Computed values

Task: estimate the DFT-r2SCAN result for NaBaLaCl₆ (space group P3) (remark: without LO-TO splitting).
Answer: top zone-centre optical mode 229 cm⁻¹